DFT results

columbite-type MgNb2O6, N substituting for O, 8d site (0.24, 0.38, 0.42)
functional: hybrid DFT (HSE06)
remark: further charges may be stable
emission bandwidth at 300 K for electron capture by a center of charge 0: 0.68 eV

C12H16CaK2N12O16 (space group C2/m), N vacancy, site 4g at 0 0.15 0
functional: r2SCAN+rVV10 with HSE06 band edges
remark: further charges may be stable
emission bandwidth at 300 K for electron capture by a center of charge +1: 0.96 eV

MgSeO4 (space group Pnma), F on O's site, site 8d at 0.12 0.05 0.33
functional: r2SCAN with HSE06 band edges
emission bandwidth at 300 K for hole capture by a center of charge 0: 0.83 eV

La2W2O9 (space group P-1), F on O's site, site 2i at 0.23 0.82 0.09
functional: r2SCAN with HSE06 band edges
remark: further charges may be stable
emission bandwidth at 300 K for hole capture by a center of charge 0: 0.68 eV

Ba2 La1 Nb1 O6 (space group C2/m, no. 12), missing O atom, Wyckoff 4i, at 0.27 0 0.2 in direct coordinates
functional: r2SCAN with HSE06 band edges
remark: further charges may be stable
emission bandwidth at 300 K for hole capture by a center of charge +1: 0.60 eV

Mg3V2O8 (space group R-3m), Mg vacancy
functional: r2SCAN with HSE06 band edges
remark: further charges may be stable
emission bandwidth at 300 K for electron capture by a center of charge -1: 0.61 eV

Ca3 O6 W1 (space group P2_1/c, no. 14), Ca interstitial
functional: hybrid DFT (HSE06)
remark: further charges may be stable
emission bandwidth at 300 K for hole capture by a center of charge +1: 0.70 eV

Hg1 Mg4 S5 (space group R3m, no. 160), Co substituting for Mg, 3a (0, 0, 0)
functional: r2SCAN with HSE06 band edges
emission bandwidth at 300 K for electron capture by a center of charge +1: 0.29 eV

Ga12 O19 Sr1 (space group P6_3/mmc, no. 194), missing Ga atom, 2a (0, 0, 0)
functional: r2SCAN with HSE06 band edges
remark: further charges may be stable; By its imaginary polar vibration the perfect crystal would distort at 0 K, and these numbers are for the undistorted form
emission bandwidth at 300 K for electron capture by a center of charge -2: 0.65 eV

Ca4Si2O7F2 (space group P21/c), S on F's site, site 4e at 0.43 0.51 0.6
functional: r2SCAN with HSE06 band edges
emission bandwidth at 300 K for electron capture by a center of charge 0: 0.70 eV

Li2W2O7 (space group P-1), Zn on Li's site, site 2i at 0.14 0.5 0.77
functional: r2SCAN with HSE06 band edges
remark: further charges may be stable
emission bandwidth at 300 K for hole capture by a center of charge 0: 0.70 eV

AcCl3 (space group P63/m), S on Cl's site
functional: r2SCAN+rVV10 with HSE06 band edges
emission bandwidth at 300 K for electron capture by a center of charge 0: 0.54 eV

In5 Rb1 S8 (space group C2/m, no. 12), In interstitial
functional: r2SCAN with HSE06 band edges
remark: further charges may be stable
emission bandwidth at 300 K for hole capture by a center of charge +1: 0.38 eV

N12 P6 S1 Zn4 (space group I-43m, no. 217), missing Zn atom
functional: r2SCAN with HSE06 band edges
emission bandwidth at 300 K for electron capture by a center of charge -1: 0.50 eV

Ga1 In1 O4 Zn1 (space group R3m, no. 160), Co substituting for In
functional: hybrid DFT (HSE06)
remark: further charges may be stable
emission bandwidth at 300 K for electron capture by a center of charge +1: 0.50 eV

Mg3ZnO4 (space group Pm-3m), Mg vacancy
functional: r2SCAN with HSE06 band edges
remark: further charges may be stable
emission bandwidth at 300 K for electron capture by a center of charge -1: 0.73 eV